First-principles data

a-InGaZnO4 (cooling rate 270 K/ps), O atom (bonded to 2 In and 1 Ga; 3.84 Å from the defect) at interstitial H (charge -1; as H on metal; nearest metals Ga at 1.6 Å, Zn at 3.0 Å, In at 3.0 Å, Zn at 3.1 Å and Ga at 3.2 Å) by r²SCAN (remark: such values missed their lab check; a learned potential made the glass; usually not the lowest form at this charge; includes a lasting rearrangement of the glass) => quadrupole coupling C_Q of ¹⁷O 6.09 MHz, field-gradient asymmetry η 0.27